DFT results

With r²SCAN, we obtain for the Ru<sub>2</sub>LaC<sub>2</sub>(111) surface (Fddd) a ΔE_O* (functional used in this run) of -0.87 eV.